Calculated properties

Si-O bond-breaking reaction in wet etching of As-doped oxide (modeled as a Si(OH)₃-OAs(OH)₂ cluster) by aqueous OH⁻, plus 3 explicit H2O, etchant conc. 1 M, proceeding associatively by r2SCAN-D4/SMD//B3LYP-D4 (remark: this method missed its lab check) -> ΔG of the reactant complex vs. separated reactants (25 °C) -27.5 kJ mol⁻¹, ΔG_TS1 referenced to the separate reactants (Si–O bond making and H transfer, T = 25 °C) 14.8 kJ mol⁻¹, free energy of the adduct intermediate relative to the isolated reactants at 25 °C 5.2 kJ mol⁻¹, ΔG‡(TS2) with respect to the separated reactants for Si–O bond scission at 25 °C 14.1 kJ mol⁻¹, ΔG of the product complex vs. separated reactants (25 °C) -25.2 kJ mol⁻¹
O_i near the SiO₂/Si₃N₄ interface, 1.9 Å from interface 1 in a-SiO₂, bonded to 2 Si for q = +2 and to 2 Si for q = -2 by TASK (remark: one site in one model; includes a wider rearrangement of the stack; the defect moves or rebonds away from this site; the same calculation in HSE06 missed its lab check) -> U_eff (q = -1) -1.92 eV
beta-Si₃N₄, Au substitutional on Si, off-site Au, q = -3, direction-averaged, carrier scattering not included by HSE06 (partly with r2SCAN force constants) + T-matrix and Boltzmann transport (remark: the same calculation in r2SCAN missed its lab check on dopants that give free carriers; the defect's scattering is probably a little low; this method makes the pure crystal's conductivity far too high; a defect's relative effect may be much too large) -> threshold defect concentration (10% decrease in lattice thermal conductivity κ_lat, 300 K) 1e+18 cm^-3, threshold defect concentration (50% decrease in lattice thermal conductivity κ_lat, 300 K) 1.9e+19 cm^-3
amorphous InGaZnO4 of low density (4.75 g/cm³), Ga atom (bonded to 4 O at 1.80 to 1.91 Å), defect-free, quenched sample 6 by HSE06 on r2SCAN geometries (remark: such values missed their lab check; a learned potential made the glass) -> gallium-71 quadrupolar coupling C_Q -26.1 MHz
gas-phase reaction SeMe(NiPr2) → SeMe + NiPr2 by a collision-limit estimate on r2SCAN-D4//PBE0-D3(BJ) (remark: not checked against measurements) -> common logarithm of an upper bound on the high-pressure-limit rate constant in s⁻¹ at 200 °C 0.5, common logarithm of an upper bound on the high-pressure-limit rate constant in s⁻¹ at 300 °C 3.8, common logarithm of an upper bound on the high-pressure-limit rate constant in s⁻¹ at 400 °C 6.1
reactant complex of the gas-phase ligand exchange Ir(MeCp)(chd) + AlCl3 → Ir(chd)Cl + Al(MeCp)Cl2, singlet; chd: 1,3-cyclohexadiene by ωB97M-V//ωB97X-D3(BJ) (remark: not checked against measurements) -> relative enthalpy at 298 K (vs. separated reactants) -68.8 kJ mol⁻¹
gaseous IrF2⁺, quintet, cation of: iridium difluoride by ωB97X-D3(BJ) -> Hirshfeld partial charge on iridium 1.15 e, q_Hirshfeld per F atom -0.08 e, integrated spin density on the Ir atom (Hirshfeld partitioning) 3.30, Hirshfeld atomic spin population of each F 0.35
wurtzite AlN with Mg on 8.33% of the cation sites and Zr on 8.33% of the cation sites, stress-free, one quasi-random Al40Mg4Zr4N48 cell, uniform polarization reversal through the layered hexagonal structure by r2SCAN+rVV10 -> mean anion displacement relative to the cations 1.129 Å, average effective charge carried by an anion during switching -2.98 e
amorphous indium zinc oxide with an atomic In:Zn ratio of 1:1, O atom (neighbours Zn at 1.87 Å (which has 4 O), Zn at 1.91 Å (4 O), In at 2.00 Å (5 O)), quenched sample no. 1, free of defects, convolved with a 1 eV broadening function, energies calibrated on the observed peak of ZnO by r2SCAN with a full core hole (remark: such values missed their lab check; a learned potential made the glass) -> O K-edge absorption onset at a cross section of 0.25 Mb 531.38 eV, center of gravity of the O K-edge absorption from 528 to 548 eV 538.63 eV, location of the 1st of 4 maxima in the O K-edge absorption cross-section 533.5 eV, position of the 2nd of 4 oxygen K-edge absorption peaks 535.4 eV, hν at O K-edge XAS peak 3 of 4 537.8 eV, location of the 4th of 4 maxima in the O K-edge absorption cross-section 540.5 eV
CH₃NH₂* dissociation into CH₃* and NH₂* on Cu(111) by RPBE//rev-vdW-DF2 -> ETS − EIS, with the adsorbed reactant as initial state 2.38 eV, transition-state energy relative to the gas-phase reactant 2.18 eV
wurtzite GaN in P63mc, Al on Ga's site next to interstitial N, charge +2, spin 1/2, about C1 symmetry, nucleus: N with 1 N at 1.18 Å and 2 Ga at 2.06 to 2.12 Å, 1.18 Å from the atom with the most spin by r2SCAN on HSE06 geometries (remark: in a test radical the isotropic part was over 25% off the all-electron value) -> ¹⁴N Fermi contact hyperfine constant 9.56 MHz, ¹⁴N anisotropic hyperfine constant b (A∥ = a + 2b) 16.4 MHz
amorphous HfO₂ (6.7 F nm⁻²), reaction Hf* + 4 F* + 4 Ga(NMe2)3(g) → Hf vacancy + Hf(NMe2)4(g) + 4 GaF(NMe2)2(g) at a top Hf atom (originally bonded to 5 F and 1 O), 1.19 nm² slab cell by r2SCAN+rVV10 (remark: this method missed its lab check on which materials etch; one patch of a glass that a learned potential made; the surface is metastable, as it has a lower form) -> net reaction energy per atom removed 6.15 eV
the aqueous cleavage of the Si-O bond of Si(OH)2(O⁻)-OSiH3 (a cluster model of SiO2 in an alkali) by F⁻, 3 further explicit waters, etchant at 1 mol/L, associative path by PBE0-D3(BJ)/SMD//B3LYP-D4 (remark: this method missed its lab check; continuum solvation is poor at so high a charge) -> ΔG of the reactant complex vs. separated reactants (25 °C) 10.4 kJ mol⁻¹, G_rel of the 1st TS (forming Si–F bond, 25 °C, zero at separated reactants) 60.3 kJ mol⁻¹, free energy of the adduct intermediate relative to the isolated reactants at 25 °C 51.2 kJ mol⁻¹, ΔG‡(TS2) with respect to the separated reactants for Si–O bond scission at 25 °C 57.8 kJ mol⁻¹, ΔG of the product complex vs. separated reactants (25 °C) 18.8 kJ mol⁻¹
decomposition of surface-bound Ir(CH₂CHCH₂)₂ to surface-bound Ir(CH₂CHCH₂)(CH₂CHCH) and hydrogen adatom on Ir(111) by optB88-vdW//rev-vdW-DF2 (remark: this method puts whole depositions too far uphill) -> reaction energy with each species adsorbed separately -0.29 eV
SiI₂CH₂CHCH₂* on the Ni-terminated δ-Ni₂Si(100) surface (axes b < a < c) by rev-vdW-DF2 -> adsorbate net charge from Bader charge analysis -0.04 e, adsorption-induced work function shift Δφ for a surface area of 1.05 nm² per adsorbate -0.21 eV, highest harmonic wavenumber of the adsorbate 3092 cm⁻¹
Mg₂Rh in I4/mmm, monocrystalline with (111) top facet, current flow in the plane of that facet and normal to [11̄0], zero surface specularity by r2SCAN + a Boltzmann size-effect model (remark: not checked against measurements; its bulk resistivity comes from a calculation that missed its lab check) -> ρ(295 K) of a square wire, w = h = 5 nm 23.7 micro-ohm cm, ρ(295 K) of a square wire, w = h = 10 nm 14.2 micro-ohm cm, ρ(295 K) of a square wire, w = h = 20 nm 9.35 micro-ohm cm
quartz (SiO₂) in P3₂21, H interstitial neighboring a Si monovacancy, charge +1, spin 1, about C1 symmetry, nucleus: Si with 4 O at 1.58 to 1.69 Å, 3.9 Å from the atom with the most spin by DD-PBE0 on HSE06 geometries -> Voronoi spin population of the atom 0.000 electrons
reaction Ti(CH3CH(CH3)O)4(NH)* + H* → Ti(CH3CH(CH3)O)3(NH)* + CH3CH(CH3)OH* on N/Ti-terminated TiN(100) by RPBE//rev-vdW-DF2 (remark: this method puts whole depositions too far uphill) -> reaction energy with each species adsorbed separately 0.06 eV
zinc-blende SiGe, H interstitial neighboring the H interstitial, an ordered alloy, charge 0, C2v symmetry, atom: the other of the defect's two H, with 1 H as neighbours by r²SCAN -> highest local vibrational mode (LVM) frequency with only this atom allowed to move 2795 cm⁻¹, middle principal Einstein frequency of the atom with the rest of the lattice held fixed 507 cm⁻¹, Einstein wavenumber along the softest principal axis (all other atoms fixed) 440 cm⁻¹
TiF₂* + H* → TiF* + HF* on the Si-terminated C49-TiSi₂(021) surface (lattice parameters a < c < b) by optB88-vdW//rev-vdW-DF2 (remark: the same calculation in rev-vdW-DF2 missed its lab check; the surface itself rearranges; the saddle is only one stage's, and another may be higher; DFT didn't follow the whole path) -> ETS − EIS, with the reactants adsorbed separately as the initial state 1.86 eV
β-Pd₂As, geometry optimized at the r²SCAN level by LAK + Boltzmann transport with a constant mean free path (remark: not checked against measurements) -> orbital MR (B ⊥ I, Bλ = 100 T nm, three-axis average) 2.0 %, orbital MR (B ⊥ I, Bλ = 1000 T nm, three-axis average) 55 %, three-axis-averaged longitudinal orbital magnetoresistance at Bλ = 100 T·nm 0.81 %, three-axis-averaged longitudinal orbital magnetoresistance at Bλ = 1000 T·nm 16 %
clean Ge(001)-2×1, reaction SiH3Cl(g) → SiH3* + Cl* (dissociative adsorption; the two halves go to facing atoms of two dimer rows) at whichever two nearby dimer atoms give the lowest path (bare Ge and bare Ge), 2.56 nm² cell by r2SCAN+rVV10 -> zero-point energy correction to the adsorption energy before reaction 0.02 eV, ΔE_ZPE of the product state, referenced to the separated reactants 0.01 eV
4H-SiC in P6₃mc, H interstitial neighboring a C self-interstitial, 4H polytype, charge 0, spin 1/2, about Cs symmetry, nucleus: C with 1 H at 1.09 Å, 1 C at 1.40 Å and 2 Si at 1.81 Å, part of the defect, 1.4 Å from the atom with the most spin by HSE06 -> ¹³C hyperfine tensor eigenvalue with the smallest absolute value 6.95 MHz, principal ¹³C hyperfine coupling constant of intermediate magnitude -17.3 MHz, largest-magnitude principal value of the ¹³C hyperfine tensor -21.1 MHz, core polarisation term of the ¹³C isotropic HFCC -8.20 MHz
hydroxylated (1̄11) surface of monoclinic ZrO₂ with 4.5 bridging OH groups per nm², Cl atom (bonded to Zr of the surface) of reacted Cl2 (split into Cl (on Zr) and ClHO (with OH from the slab, on Zr)), adsorbate coverage of 0.75 per nm² by HSE06 ΔSCF on r2SCAN+rVV10 geometries (remark: its lab check passed, but had no case like this; other products may be lower) -> Cl 2p3/2 XPS peak position on a binding-energy scale zeroed at the adsorbate-free surface's vacuum level and calibrated with one measured line 202.58 eV